First-principles data

Q: What does HSE06 give for an O vacancy with 2 N in place of 2 O beside it near the interface of Al2O3 on As-terminated In0.5Ga0.5As(001) (1.0 Å into the amorphous Al2O3 from interface 1, the upper As-terminated (001) face of In0.5Ga0.5As against Al2O3) (remark: one site in one model; this method missed its lab check)?
A: The isotropic Al-27 hyperfine coupling of the atom with the most spin (charge state -1) is 230.1 MHz.

Task: estimate the HSE06 result for a single O vacancy near where Al2O3 meets the In-terminated (001) face of InP (3.5 Å into the amorphous Al2O3 from interface 1, the upper cation-terminated (001) face of InP against Al2O3, at a site bonded to 3 Al) (remark: one site in one model; this method missed its lab check).
Answer: isotropic Al-27 hyperfine coupling of the atom with the most spin (charge state +1) 194.9 MHz

Q: What does HSE06 give for an O vacancy near the interface of amorphous Al2O3 on β-Ga2O3(-201) (1.1 Å into the amorphous Al2O3 from interface 1, at a site bonded to 3 Al) (remark: one site in one model; this method missed its lab check)?
A: The isotropic Al-27 hyperfine coupling of the atom with the most spin (charge state +1) is 521.1 MHz.